First-principles data

formula  symmetry  theory  result
Sc2Zr3Sn4  P21/c  r²SCAN  mean Bader charge on scandium atoms 1.47 e; mean Bader charge on zirconium atoms 1.16 e; mean Bader charge on tin atoms -1.60 e
Cs2LiIrCl6  P-3m1  r²SCAN+rVV10  mean Bader charge on cesium atoms 0.88 e; mean Bader charge on lithium atoms 0.91 e; mean Bader charge on iridium atoms 1.01 e; mean Bader charge on chlorine atoms -0.61 e
KCaCuCl4  P2_1/m, No. 11  r²SCAN+rVV10  mean Bader charge on potassium atoms 0.87 e; mean Bader charge on calcium atoms 1.60 e; mean Bader charge on copper atoms 0.59 e; mean Bader charge on chlorine atoms -0.77 e
Pt2ZrAl  Pnma  r²SCAN  mean Bader charge on platinum atoms -1.92 e; mean Bader charge on zirconium atoms 1.83 e; mean Bader charge on aluminum atoms 2.00 e
tantalum diphosphide (TaP2)  C2/m, No. 12  r²SCAN  mean Bader charge on tantalum atoms 1.57 e; mean Bader charge on phosphorus atoms -0.79 e
Mg3VO4  Cmmm, No. 65  r²SCAN+U  mean Bader charge on magnesium atoms 1.75 e; mean Bader charge on vanadium atoms 1.45 e; mean Bader charge on oxygen atoms -1.67 e
Rb3BrCl2  Immm, No. 71  r²SCAN+rVV10  mean Bader charge on rubidium atoms 0.85 e; mean Bader charge on bromine atoms -0.83 e; mean Bader charge on chlorine atoms -0.86 e
Na2Cr2TiTe6  C2/m, No. 12  r²SCAN+rVV10  mean Bader charge on sodium atoms 0.84 e; mean Bader charge on chromium atoms 1.03 e; mean Bader charge on titanium atoms 1.56 e; mean Bader charge on tellurium atoms -0.89 e